Simulation summary

Within optB88-vdW, Mo2 Nb1 S8 W1 (Pmm2, #25) (remark: doubtful: it includes the strain energy of another functional's geometry) is found to have a ΔH_f of -1.2 eV per atom.
As2 Ga5 N4 Sb1 (P3m1, #156) was studied in r2SCAN meta-GGA, where its ΔH_f equals -0.2 eV per atom.
Within MACE-MPA-0 (machine-learned potential), Mg2 Mn1 S3 (I-4m2, #119) is found to have a ΔH_f of -1.1 eV per atom.
Fe6 Ni1 Pt1 (P4/mmm, #123) was studied in DFT-LDA (remark: doubtful: it includes the strain energy of another functional's geometry), where its ΔH_f equals 0.1 eV per atom.
Within DFT (PBEsol), Ba1 Hf1 O6 Sr1 Ti1 (P4/nmm, #129) is found to have a ΔH_f of -3.3 eV per atom.
CoPtCu4 (R-3m) was studied in DFT (PBEsol), where its ΔH_f equals 0.6 eV per atom.
Within DFT (PBEsol), CoSi2 (P6/mmm) is found to have a ΔH_f of 0.2 eV per atom. Experimentally, CoSi2 (Fm-3m) has a formation enthalpy of -24.6 kcal/mol (298 K).
Within DFT (PBE), Hf1 O7 Sc2 Zr1 (Cmc21, #36) is found to have a ΔH_f of -3.3 eV per atom.